Computed values

- orthorhombic calcium titanium oxide (CaTi₂O₅) (space group #55): r²SCANh static εr 27
- monoclinic copper tantalum molybdenum oxide (CuTaMoO₆) (space group #4): DFT (r2SCAN) static εr 80
- La2Ti2O7 (space group P21): r²SCANh static εr 58; vs lab value: static permittivity = 46 (perovskite layer, ceramic, 298 K, textured, free permittivity, approximate)
- rhombohedral B₈Hf₃O₂₄SiSr₄ (space group #148): DFT (r2SCAN) static εr 11
- trigonal C₂MnO₆Sr (space group #163): r²SCAN+U, with HSE06's ε∞ static εr 10
- monoclinic HgO₅PRb₃ (space group #8): DFT (r2SCAN) static εr 5
- VW2Se2S2 (space group P-1): r²SCAN+rVV10, with HSE06's ε∞ static εr 15
- rhombohedral B₂CaO₆Si (space group #148): DFT (r2SCAN) static εr 8